Compound; Space group; Case; Theory; Remark; Result
interstitial Li in amorphous Si4O5N2; -; 0 charge state, average over supercells; DD-PBE0 on r2SCAN geometries; "not checked against measurements; a learned potential made the glass; charge or spin leaves the guest in some cells"; migration barrier over 10 Å from the lowest-energy site 1.27 eV
entrance-channel complex of the gas-phase Al(CH3)3 + AlI3 → Al(CH3)2I + Al(CH3)I2 exchange reaction; -; multiplicity: singlet; r2SCAN-D4//ωB97X-D3(BJ); not checked against measurements; relative enthalpy at 298 K (vs. separated reactants) -40.6 kJ mol⁻¹
reaction RuCp2* → Ru(Cp)* + (Cp)* on Ru(10-11); -; -; harmonic transition-state theory on r2SCAN+rVV10//rev-vdW-DF2; "the same calculation in rev-vdW-DF2 missed its lab check on barriers; the saddle is mainly another motion than the bond's breaking"; "log10 of the forward rate constant in s⁻¹ at 200 °C -0.1; log10 of the forward rate constant in s⁻¹ at 300 °C 2.1; log10 of the forward rate constant in s⁻¹ at 400 °C 3.7; log10 k_b (s⁻¹ per site, unit coverages) at 300 °C -26.4; log10 of the reactive sticking coefficient at 300 °C -0.2"
aqueous [SnF3(H2O)3]⁺; -; octahedral, singlet; B3LYP-D4/C-PCM with no outer waters; -; "tin–fluorine bond length 1.957 Å; shortest tin–water bond length 2.148 Å; longest Sn–water bond distance 2.156 Å"
pristine (101) face of TiO2 in the anatase structure; -; ordered monolayer of the phosphonic acid C18H39O3P (R-PO(OH)2 → RPO3H* + H*, R = octadecyl, H* on a surface anion), 2.58 molecules/nm², 1 per cell; rev-vdW-DF2; "this kind of calculation missed its lab check; such changes were mostly too negative"; vacuum level shift ΔE_vac on coating, excluding band bending -1.35 eV
Sr + Hf system (two neutral atoms in free space); -; minimum-energy electronic state among those found; scalar-relativistic r2SCAN; -; "highest occupied molecular orbital energy at a separation of 1.4 Å -3.66 eV; highest occupied molecular orbital energy at a separation of 1.5 Å -3.16 eV; highest occupied molecular orbital energy at a separation of 1.6 Å -2.81 eV; highest occupied molecular orbital energy at a separation of 1.8 Å -2.45 eV; highest occupied molecular orbital energy at a separation of 2 Å -2.85 eV; highest occupied molecular orbital energy at a separation of 2.2 Å -2.85 eV"
monoclinic arsenic triselenide; P21/c, no. 14; Sb-on-As substitution (Sb(As)), 4e Wyckoff site, 3 Se neighbours, mean distance 2.43 Å; DFT-HSE06; -; stable dopant charge state q (the only one) 0.00 e
cubic strontium titanate; -; P in an interstitial position (P(i)); r2SCAN with HSE06 band edges; "a lower state may be missing; a charge may not be stable; a further charge may be stable"; q_max (stable charge states) 5 e
ionizing electron–molecule collision e + In(CF3) → CF3 + In⁺ + 2e in the gas phase; -; -; B2GP-PLYP-D3(BJ)//ωB97X-D3(BJ); not checked against measurements; minimum energy thermochemically required for the reaction at 0 K 8.16 eV
OH-terminated α-cristobalite SiO2(101), 4.9 single SiOH/nm²; -; reaction O-H* + SiMe3(NMe2) → O-SiMe2(NMe2)* + CH4 (first ligand exchange), 1.63 nm² supercell; ωB97M-V//r2SCAN+rVV10 with a CCSD(T) cluster correction; not checked against measurements; "reactant adsorption energy (negative if bound) -0.94 eV; reaction energy from separated reactants to separated products -1.90 eV; reaction energy from separated reactants to adsorbed products, before desorption -2.02 eV; desorption energy E_des (gaseous product) 0.12 eV"
amorphous In-Ga-Zn-O (In:Ga:Zn = 3:1:1); -; "Zn atom (neighbours O at 1.91, 1.94, 1.98 and 2.15 Å; H at 1.98 Å; nearest metal Zn at 2.82 Å; 1.98 Å from the defect) at an O vacancy holding two H (charge +1; as two H on metals; the missing O was bonded to 1 In and 3 Zn; nearest metals Zn at 2.0 Å, Zn at 2.1 Å, In at 2.2 Å, Zn at 2.8 Å and Zn at 3.3 Å)"; LAK on r2SCAN geometries; "a learned potential made the glass; the structure isn't a minimum in HSE06; the isotropic part lacks core polarization; this form is never the stable one in HSE06"; "isotropic value of the ⁶⁷Zn hyperfine A tensor -46.5 MHz; zinc-67 principal hyperfine parameter A of smallest magnitude -36.9 MHz; principal value of A(⁶⁷Zn) with the second-largest magnitude -41.6 MHz; largest-magnitude principal component of the zinc-67 hyperfine interaction -61.1 MHz"
the reaction AlH(CH3)2* + RuCl4* → AlH(CH3)2Cl* + RuCl3* on Al-terminated RuAl(100); -; -; rev-vdW-DF2; this method missed its lab check; E_act vs. separately adsorbed reactants 0.54 eV
MnP-type NiSi(010) / CsCl-type NiAl(110) junction; -; bottom-up sequence, lattice matching 3:8 (surface cells), largest strain 2.8%, in-plane rotation of close-packed rows 6° per successive crystal; DFT-r2SCAN; "this method missed its lab check; an idealized interface; a lower structure may exist"; work of adhesion per unit area for NiAl atop NiSi 2.62 J/m²
amorphous InGaZnO4 with a surface OH density of 6.9 nm⁻²; -; "surface Ga atom (bonded to 5 O; 1.4 Å below the adsorbate-free surface's top heavy atom) beside intact adsorbed Si2Cl6, adsorbate coverage of 0.86 per nm²"; PBEsol ΔSCF on r2SCAN+rVV10 geometries; "its lab check passed, but had no case like this; one small patch, and a learned potential made the glass; the surface is metastable, as it has a lower form; its calibration, in a metal, may not carry over; at best metastable, as a reacted form is lower; a bond of the surface opens"; BE(Ga 2p3/2) relative to E_vac of the surface prior to adsorption (single-line experimental calibration) 1121.32 eV
Ca5Ir; Pnma, no. 62; r²SCAN geometry, c < a < b setting; LAK; -; ballistic conductance per unit area across the (111) plane 0.249 ×10¹⁵ S/m²
Al7BN8; Cm, no. 8; O-on-N substitution (O(N)), ordered alloy, 2a site coordinated by 1 B and 3 Al at an average distance of 1.83 Å, under the growth conditions most favorable for this defect, Δμ_O = -5.16 eV and Δμ_N = -2.73 eV relative to the elemental phases; r2SCAN with HSE06 band edges; "a lower state may be missing; the host itself is unstable; the chemical potentials are unsure; not checked against measurements"; "formation energy (charge +1, Fermi level at VBM) -3.12 eV; formation energy (E_F = E_g/2) -0.58 eV"
clean Pt(111) surface; -; one impact of a neutral 6.8 eV Xe atom, 45° off-normal incidence, aimed along a line 1.37 Å from one top-layer Pt atom and 0.74 Å from another, substrate temperature 0 K, depths relative to the highest substrate atom, negative above it; r2SCAN molecular dynamics; one trajectory, not a mean; "kinetic energy of the impinging particle at a simulation time of 1.3 fs 6.86 eV; kinetic energy of the impinging particle at a simulation time of 24 fs 6.89 eV; kinetic energy of the impinging particle at a simulation time of 44.4 fs 6.90 eV; kinetic energy of the impinging particle at a simulation time of 64.9 fs 6.79 eV; kinetic energy of the impinging particle at a simulation time of 85.6 fs 6.41 eV; kinetic energy of the impinging particle at a simulation time of 107.9 fs 4.33 eV"
layer of surface-bound methylcyclopentadienyl groups on (111)-oriented rhodium; -; supercell area of 1.57 nm²; RPBE//rev-vdW-DF2; not checked against measurements; "ΔE_f per adsorbate at 0.6 nm^-2 vs. CH4(g) and H2(g), mean 6.30 eV; ΔE_f per adsorbate at 1.3 nm^-2 vs. CH4(g) and H2(g), mean 6.40 eV; ΔE_f per adsorbate at 1.9 nm^-2 vs. CH4(g) and H2(g), mean 6.48 eV; ΔE_f per adsorbate at 2.5 nm^-2 vs. CH4(g) and H2(g), mean 6.64 eV; ΔE_f per adsorbate at 3.2 nm^-2 vs. CH4(g) and H2(g), mean 7.31 eV"
amorphous oxide of In and Ga in the atomic ratio 2:1; -; "O atom (bonded to 3 In; 3.15 Å from the defect) at an O vacancy (charge 0; the missing O was bonded to 2 In and 1 Ga; nearest metals In at 1.7 Å, In at 1.7 Å, Ga at 2.6 Å, Ga at 3.1 Å and Ga at 3.3 Å)"; DFT-r2SCAN; "not checked against measurements; a learned potential made the glass; it may ionize in a larger cell; with the core hole its sign may differ"; "O 1s BE shift (initial state only) vs. mean O BE of the defect-free film -0.66 eV; initial-state contribution to the O 1s binding energy shift, referenced to the same atom with no defect present -0.06 eV"
TaCp(NH)(CO) adsorbed on N-terminated ε-TaN(10-11); -; -; rev-vdW-DF2; -; "total net Bader charge summed over the adsorbate atoms -0.98 e; adsorbate-induced work function change, one adsorbate per 1.12 nm² -0.45 eV; highest adsorbate normal-mode frequency (harmonic approximation) 3390 cm^-1"
amorphous In-Ga-Zn-O (In:Ga:Zn = 2:1:1); -; "H atom (of a hydroxyl; nearest O at 0.973 and 2.26 Å; its O has Ga at 1.95 Å (which has 5 O), Ga at 1.99 Å (6 O), Zn at 2.38 Å (5 O)) at an O vacancy holding two H (charge +2; as one H on metal and a hydroxyl; the missing O was bonded to 4 In; nearest metals In at 2.0 Å, In at 2.3 Å, In at 2.4 Å, In at 2.7 Å and In at 3.6 Å)"; LAK on r2SCAN geometries; "such values missed their lab check, which had only other elements; a learned potential made the glass"; "²H quadrupole coupling C_Q (eQV_zz/h) 0.271 MHz; quadrupolar asymmetry parameter η_Q 0.05"
Hf(NEtMe)4 adsorbed on Si(111), with one CH3 on each top Si atom; -; coverage 0.65 per nm², intact; RPBE-D3//r2SCAN+rVV10; not checked against measurements; adsorbate binding energy E_b (more negative = stronger binding) -0.63 eV
zinc oxide; -; O vacancy (V(O)), charge +1, spin 1/2, about C3v symmetry, nucleus: O with 4 Zn at 1.94 to 1.99 Å, 1.94 Å from the atom with the most spin, mean of 3 alike; r2SCAN on HSE06 geometries; "this charge is never the stable one; in a test radical the isotropic part was over 25% off the all-electron value"; "¹⁷O Fermi contact term -16.5 MHz; ¹⁷O anisotropic HFCC A_aniso (A∥ = A_iso + 2A_aniso) -4.15 MHz"
dissociative attachment process e + ClOF → O⁻ + ClF in the gas phase; -; -; CCSD(T)//ωB97X-D3(BJ); not checked against measurements; minimum energy thermochemically required for the reaction at 0 K 0.22 eV